r2SCAN molecular dynamics run on reconstructed clean monoclinic HfO₂(001) in which each replaced O then gave way to 2 Cl, at 5.7 per nm², recoil ejection of HfCl4 from the surface, single trajectory, E_recoil = 6.713 eV, HfCl₄ with its bridging ligands kicked collectively along the outward normal, 2 Hf–O + 3 Cl–Hf bonds to the surface, Hf depth 2.26 Å below the top atom, cell area 1.06 nm², 0 K (remark: may be off, as the trajectory didn't conserve energy well) finished: perpendicular kinetic energy E⊥ of HfCl₄ at 806.02 fs = 0.50 eV, perpendicular kinetic energy E⊥ of HfCl₄ at 893.02 fs = 0.56 eV, perpendicular kinetic energy E⊥ of HfCl₄ at 980.01 fs = 0.58 eV, perpendicular kinetic energy E⊥ of HfCl₄ at 1064.01 fs = 0.57 eV